r2SCAN+D3(BJ) gives Sn3S2Se4 (space group Cm) a shortest S nearest-neighbour distance of 2.582 angstrom and a maximum first-shell bond length around sulfur of 2.612 angstrom.
DFT (r2SCAN) predicts that SnCaNa2STe3 (space group Cm) has a shortest S nearest-neighbour distance of 2.434 angstrom and a maximum first-shell bond length around sulfur of 2.734 angstrom.
DFT (r2SCAN) predicts that SnCdCu2S2Se2 (space group C2) has a shortest S nearest-neighbour distance of 2.282 angstrom and a maximum first-shell bond length around sulfur of 2.558 angstrom.
DFT (r2SCAN) gives AlGaS2Se (space group Cm) a shortest S nearest-neighbour distance of 2.180 angstrom and a maximum first-shell bond length around sulfur of 2.329 angstrom.
r2SCAN+D3(BJ) gives PtSnS2TeSe (space group C2/m) a shortest S nearest-neighbour distance of 2.398 angstrom and a maximum first-shell bond length around sulfur of 2.621 angstrom.
DFT (r2SCAN) predicts that InAsS (space group P21/m) has a shortest S nearest-neighbour distance of 2.543 angstrom and a maximum first-shell bond length around sulfur of 2.856 angstrom.
DFT (r2SCAN) gives HfTlS2Cl (space group P21/m) a shortest S nearest-neighbour distance of 2.504 angstrom and a maximum first-shell bond length around sulfur of 2.599 angstrom.
HSE06+D3 gives ZrS2Br2 (space group C2/m) a shortest S nearest-neighbour distance of 2.037 angstrom and a maximum first-shell bond length around sulfur of 2.037 angstrom.